First-principles data

## Ni3Mg2O8 (C2/m), point defect Co_Ni (site 1 of 2), 1 of 6 replaced
r²SCAN results
cell spin magnetic moment: 1 μ_B
max. atomic spin moment ms: 0.853 μ_B

## NiGaF6 (R-3), (10-10) surface, 5.6 Å film
r²SCAN results
electron affinity χ: 8.33 eV

## ZnPt2Sc(100) surface (I-4m2), 3.8 Å thick film
r²SCAN results
nearest-neighbor distance averaged over all atoms: 2.619 angstrom
separation of the film's two opposite outermost atomic planes: 3.691 angstrom
minimum interatomic distance: 2.580 angstrom

## ScMnGe (P31m), neutral Sc vacancy, 27-atom cell
HSE12s results
electronic density of states near the Fermi level (within about 0.4 eV): 0.402 states/eV per atom
spin polarisation near the Fermi level: -61.58 %
cell spin magnetic moment: 37.94 μ_B
max. atomic spin moment ms: 4.415 μ_B

## Cu5Ag(100) surface (Cmmm), 10.9 Å thick film
HISS results
remark: doubtful: it includes the strain energy of another functional's geometry
γ_surf: 1.20 J/m2

## Cr2TeO6, (001) surface slab, thickness: approx. 9 Å
rMGGAC results
max. atomic spin moment ms: 2.878 μ_B

## In2Co3O8(110) surface (C2/m), 14.8 Å thick film
HISS results
max. atomic spin moment ms: 2.381 μ_B

## Ca2BN (C2/m), point defect V_Ca⁰ (3-fold site), supercell of 24 atoms
r²SCAN+D4 results
electronic density of states near the Fermi level (within about 0.4 eV): 0.310 states/eV per atom

## Ga4TeSeS2 (Pm), sheet, 2 layers
GW (G0W0 from r²SCAN) results
calculated smallest direct gap: 2.574 eV

## Ga2AgAu4La(11-20) surface (R-3m), 6.7 Å thick film
PET-OMAD-S (machine-learned potential) results
γ_surf: 0.83 J/m2

## Fe3Ir, (100) film, about 8 Å thick ({0001} on the underlying hexagonal axes), with Co for the outermost Fe
GGA-PBEsol results
remark: doubtful
magnetization M: 0.30 μB per atom

## Al3PdCa3Ge2 (P31m), point defect As_Ge, 1 of 6 replaced
SG4 results
remark: doubtful: it includes the strain energy of another functional's geometry
substitution energy: -0.88 eV